According to DFT (PBE), the (100) surface of TiVGeSi3 in C2, No. 5 (d_slab = 6.2 Å) has a density of states within about 0.2 eV of the Fermi level of 0.708 states/eV per atom.
According to r2SCAN meta-GGA, the (110) surface of C11b WSi2 (d_slab = 11.4 Å) has a density of states within about 0.2 eV of the Fermi level of 0.395 states/eV per atom.
According to DFT (PBE), the (10-10) surface of NbC in P6_3/mmc, No. 194 (d_slab = 6.4 Å) has a density of states within about 0.2 eV of the Fermi level of 0.605 states/eV per atom.
According to DFT (PBEsol), a (110) film of CoAl (about 8 Å thick, with Pt for the outermost Al) has a density of states within about 0.2 eV of the Fermi level of 1.124 states/eV per atom, a spin polarisation near the Fermi level of -52.88 % and a largest spin moment on one atom of 1.435 μB.
According to DFT (PBE), a (10-10) film of FeSe (about 10 Å thick) has a density of states within about 0.2 eV of the Fermi level of 1.073 states/eV per atom, a spin polarisation near the Fermi level of -37.05 % and a largest spin moment on one atom of 2.212 μB.
At the DFT (PBEsol) level, the (110) surface of RuFe2Ni in P4/mmm (8.4 Å film) shows a density of states within about 0.2 eV of the Fermi level of 1.407 states/eV per atom, a spin polarisation near the Fermi level of 0.07 % and a largest spin moment on one atom of 3.055 μB.
According to DFT-LDA, the (10-10) surface of Mn3Ir in P6_3/mmc, No. 194 (d_slab = 8.8 Å) (remark: doubtful) has a density of states within about 0.2 eV of the Fermi level of 0.977 states/eV per atom.
At the DFT-LDA level, the (010) surface of AgCu2Sn in P21/m (9.0 Å film) shows a density of states within about 0.2 eV of the Fermi level of 0.287 states/eV per atom.
According to MS2, the (100) surface of VCoSi in Pnma, No. 62 (d_slab = 5.9 Å) (remark: doubtful) has a density of states within about 0.2 eV of the Fermi level of 0.508 states/eV per atom.
According to r2SCAN meta-GGA, the (010) surface of TaNb2C3 in Immm (4.5 Å film) (remark: doubtful: the k-mesh, or the interpolation on it, may be too coarse) has a density of states within about 0.2 eV of the Fermi level of 0.341 states/eV per atom.
At the r2SCAN meta-GGA level, the (001) surface of β-Sn in I41/amd (8.7 Å film) (remark: doubtful) shows a density of states within about 0.2 eV of the Fermi level of 0.449 states/eV per atom.
At the DFT (PBEsol) level, the (010) surface of Ti3MoN2 in Imm2, No. 44 (d_slab = 4.1 Å) shows a density of states within about 0.2 eV of the Fermi level of 0.989 states/eV per atom.
According to r2SCAN meta-GGA, a (11-20) film of HfZr (about 8 Å thick) (remark: doubtful) has a density of states within about 0.2 eV of the Fermi level of 0.692 states/eV per atom.
According to DFT (PBE), the (11-20) surface of TaWN2 in P-6m2 (8.7 Å film) has a density of states within about 0.2 eV of the Fermi level of 0.341 states/eV per atom.
According to DFT-LDA, an atomically thin sheet of NbWSn2S8 in Cm, No. 8 (N = 2 layers) has a density of states within about 0.2 eV of the Fermi level of 0.393 states/eV per atom.
At the DFT-LDA level, the (111) surface of Au (d_slab = 12.0 Å) shows a density of states within about 0.2 eV of the Fermi level of 0.314 states/eV per atom.
According to r2SCAN meta-GGA, the (110) surface of B2 ScAl (d_slab = 21.3 Å) has a density of states within about 0.2 eV of the Fermi level of 0.453 states/eV per atom.
At the DFT (PBEsol) level, the (11-20) surface of silver subfluoride (Ag2F) (d_slab = 5.9 Å) shows a density of states within about 0.2 eV of the Fermi level of 0.174 states/eV per atom.
According to DFT (PBE), the (110) surface of ordered Hf0.5Zr0.5N in P4/mmm, No. 123 (d_slab = 11.3 Å) has a density of states within about 0.2 eV of the Fermi level of 0.317 states/eV per atom.
According to DFT (PBEsol), the (11-20) surface of ordered Hf0.5Ti0.5N in P-6m2, No. 187 (d_slab = 6.1 Å) has a density of states within about 0.2 eV of the Fermi level of 0.649 states/eV per atom.
At the DFT-LDA level, an atomically thin sheet of NbO2 in P6_3/mmc, No. 194 (N = 3 layers) shows a density of states within about 0.2 eV of the Fermi level of 0.724 states/eV per atom.
According to DFT (PBE), the (111) surface of L12 LaSn3 in Pm-3m, No. 221 (d_slab = 11.1 Å) (remark: doubtful) has a density of states within about 0.2 eV of the Fermi level of 0.475 states/eV per atom.
According to DFT (PBEsol), the (110) surface of L10 AuCu in P4/mmm (4.0 Å film) has a density of states within about 0.2 eV of the Fermi level of 0.340 states/eV per atom.
At the r2SCAN meta-GGA level, the (110) surface of B2 AlNi in Pm-3m, No. 221 (d_slab = 16.4 Å) shows a density of states within about 0.2 eV of the Fermi level of 0.448 states/eV per atom.
According to DFT (PBE), the (100) surface of Co2NiAl in I4/mmm (3.6 Å film) has a density of states within about 0.2 eV of the Fermi level of 1.039 states/eV per atom, a spin polarisation near the Fermi level of -51.60 % and a largest spin moment on one atom of 1.500 μB.
At the DFT-LDA level, a sheet of ZrSeTe in P3m1 (2 layers) shows a density of states within about 0.2 eV of the Fermi level of 0.240 states/eV per atom.
According to DFT-LDA, the (001) surface of AuBe in P2_13, No. 198 (d_slab = 11.6 Å) has a density of states within about 0.2 eV of the Fermi level of 0.216 states/eV per atom.
At the DFT (PBEsol) level, TaNbAsP in Imm2 shows a density of states within about 0.2 eV of the Fermi level of 0.162 states/eV per atom, a shear modulus (Hill average) of 110.2 GPa and a Young's modulus (Hill average) of 278.5 GPa.
According to DFT (PBE), TiW2CN2 in P-6m2 has a density of states within about 0.2 eV of the Fermi level of 0.249 states/eV per atom.
According to DFT (PBE), the (11-20) surface of AgInSn in P3m1 (6.8 Å film) has a density of states within about 0.2 eV of the Fermi level of 0.454 states/eV per atom.
According to DFT-LDA, a thin (111)-oriented layer of NiAs2 (t ≈ 10 Å, outermost As atoms replaced with P) has a density of states within about 0.2 eV of the Fermi level of 0.347 states/eV per atom.
According to DFT-LDA, Ti2MoSi6 in C222 has a density of states within about 0.2 eV of the Fermi level of 0.290 states/eV per atom.